Computed values

crystal & symmetry & case & theory & remark & EA [eV] \\
\hline
BiSbSTe$_2$ & R3m & two-dimensional structure, thickness of 2 layers & optB86b-vdW & doubtful & 4.2 \\